DFT results

compound & space group & system & theory & remark & conduction band minimum below the vacuum level [eV] \\
\hline
Bi2Te2Se & R-3m & sheet, 3 layers & HSE06 & - & 4.55 \\
tetragonal LaO8Si2Ta (100) & I-4m2 & 6.9 Å thin film & r2SCAN & - & 3.87 \\
Ge2SSe & P21/m & sheet, 1 layer & HSE06@PBE & - & 3.13 \\
rhombohedral BiSbSe3 & R3m & freestanding sheet, N = 2 layers & MS2 & doubtful & 4.92 \\